First-principles data

Compound, Symmetry, Method, Remark, Energy of mixing from CeNiAl4 and CeNiSi4 in the Cmcm structure [meV/atom]
CeNiAlSi3, Cmcm, DFT (LDA), doubtful: it includes the strain energy of another functional's geometry, -22.17